Computed values

Compound & Symmetry & Functional & Result \\
\hline
tetragonal BaIrMg & P4/nmm & DFT-r2SCAN & average Bader charge of Ba 1.06 e; average Bader charge of Mg 1.51 e; average Bader charge of Ir -2.56 e \\
orthorhombic CrSnTe4 & Imma & r2SCAN+rVV10 & average Bader charge of Cr 0.98 e; average Bader charge of Sn 0.81 e; average Bader charge of Te -0.45 e \\
triclinic Au2Br3Se & P-1 & r2SCAN+rVV10 & average Bader charge of Au 0.31 e; average Bader charge of Se 0.17 e; average Bader charge of Br -0.26 e \\
trigonal Mo2NiP4V & P-3m1 & DFT-r2SCAN & average Bader charge of V 1.19 e; average Bader charge of Mo 0.87 e; average Bader charge of Ni 0.21 e; average Bader charge of P -0.79 e \\
monoclinic AgLa2Zn2 & C2/m & DFT-r2SCAN & average Bader charge of La 1.23 e; average Bader charge of Ag -0.93 e; average Bader charge of Zn -0.76 e \\
tetragonal BCaRu2Zn2 & P4/mmm & DFT-r2SCAN & average Bader charge of Ca 1.43 e; average Bader charge of Ru -0.43 e; average Bader charge of Zn -0.07 e; average Bader charge of B -0.44 e \\
C5H3CuIN3S & P21/c & r2SCAN+rVV10 & average Bader charge of Cu 0.70 e; average Bader charge of C 0.53 e; average Bader charge of N -1.33 e; average Bader charge of H 0.10 e; average Bader charge of S 0.14 e; average Bader charge of I 0.19 e \\
Li4ScUO6 & C2 & r2SCAN+U & average Bader charge of Li 0.91 e; average Bader charge of Sc 2.04 e; average Bader charge of U 2.70 e; average Bader charge of O -1.39 e \\